DFT results

Al2HgSe4 in Fd-3m | DFT (r2SCAN) | formation energy relative to the convex hull 55 meV per atom | cohesion energy 3.31 eV per atom | volumetric mass density 5.87 g/cm^3 | formation energy E_f calculated with spin–orbit coupling (SOC) -0.778 eV per atom [expt.: density = 6.06 g/cm³ (spinel, metastable high-pressure phase, X-ray density)]